DFT results

cubic Mo in No. 229, pair of substitutional Ti and P atoms on the Mo sublattice, 108-site cell, d = 5.22 Å (sites 5.23 Å apart), no host neighbours in common
functional: RPBE on rescaled r2SCAN geometries
remark: the same calculation in r2SCAN missed its lab check on indium's pairs in Cu and Ag
binding energy (positive if they attract): 0.003 eV